crystal & symmetry & method & remark & energy of mixing from AgPS3 and AgPTe3 in the C2/m structure [meV/atom] \\
\hline
Ag2P2S5Te & Cm, monoclinic & PET-OMat-S (machine-learned potential) & doubtful: the cell and its end members may not have kept one structure & 10.35 \\
Ag2P2S3Te3 & Cm, monoclinic & PBE+D3(BJ) & doubtful: it includes the strain energy of another functional's geometry & 56.00 \\